Computed values

Crystal & Space group & System & Functional & Remark & Result & expt. \\
\hline
Si$_{4}$C$_{3}$Ge & Pmm2 & (001)-plane biaxial strain: -1% & DFT (r2SCAN) & doubtful & strain energy 2.435 meV per atom & - \\
Au$_{2}$SiSe$_{3}$ & Cmc2$_{1}$ & - & SCAN+rVV10 & - & mean atomic volume 25.2 Å3/atom & - \\
Cu$_{6}$Mg$_{2}$B & Fm$\bar{3}$m & - & DFT (PBEsol) & - & mean atomic volume 12.3 Å3/atom & - \\
K3In2Br5 & I4/mmm & - & DFT (PBEsol) & - & calculated minimum direct band gap 1.551 eV & - \\
Cu$_{4}$FeS$_{4}$ & I$\bar{4}$2m & - & DFT (r2SCAN) & - & mean atomic volume 16.6 Å3/atom & - \\
VTaMo$_{2}$C$_{4}$ & R$\bar{3}$m & - & DFT (PBEsol) & - & bulk modulus B$_{0}$ 344 GPa & - \\
CaPdTe & P-6m2 & on the lattice of SrPdTe & DFT (PBEsol) & - & electronic DOS in a window of about ±0.2 eV centered on the Fermi energy 0.256 states/eV per atom; average Fermi velocity 4.073 10⁵ m/s; Drude plasma energy ħω_p averaged over directions 2.208 eV; free-carrier plasma energy in the ab plane 2.346 eV; intraband plasma frequency ω$_{p}$ (E ∥ c) 1.903 eV; direction-averaged ρλ 47.11 10⁻¹⁶ Ω m² & - \\
RhAl7 & P4/mmm & - & hybrid DFT (HSE06) & - & electronic DOS in a window of about ±0.2 eV centered on the Fermi energy 0.272 states/eV per atom & - \\
Ni2B & P63/mmc & on the lattice of Pt2B & PET-OMat-S (machine-learned potential) & - & wavenumber of the lowest-lying optical phonon at the Brillouin zone centre (negative if imaginary) -50.17 cm^-1 & - \\
ordered Hf$_{0.2}$Zr$_{0.8}$S$_{0.6}$Se$_{1.4}$ & P3m1 & +2% strain applied along the [11$\bar{2}$0] axis & HSE06+D3(BJ) & - & calculated energy band gap 1.03 eV & - \\
Cu$_{2}$ScLaO$_{4}$ & P$\bar{3}$m1 & - & MACE-MPA-0+D3(BJ) (machine-learned potential) & - & Voigt–Reuss–Hill shear modulus 30.07 GPa; VRH Young's modulus 83.13 GPa; stiffness matrix element C11 149.8 GPa; stiffness matrix element C12 75.64 GPa; stiffness matrix element C13 95.55 GPa; stiffness matrix element C33 282.8 GPa & - \\
Au$_{2}$Pd$_{3}$Ca & P6/mmm & - & DFT (PBEsol) & - & mean atomic volume 18.5 Å3/atom & - \\
GdIr2Ga2 & I4/mmm & - & DFT (PBEsol) & - & ρ 12.89 g/cm³; mean nearest-neighbour distance 2.602 Å; lattice parameter along the a axis 4.196 Å; c lattice constant 9.970 Å; average nearest-neighbor distance at the 16-coordinate Gd site 3.235 Å & - \\
Al$_{2}$CaO$_{4}$ & Cmcm & - & HSE06+BSE & - & refractive index n at 589 nm with electron-hole interaction 1.853 & Al2CaO4 (P21/c): refractive index 1.643 (at 589 nm) \\
MgPbSn$_2$Te$_4$ & P2/m & +1.5% (001) biaxial strain & hybrid DFT (HSE06) & - & mean atomic volume 31.8 Å3/atom & - \\
PdBaO$_{3}$ & P6$_{3}$/mmc & - & PBEsol+U & - & mean atomic volume 14.5 Å3/atom & - \\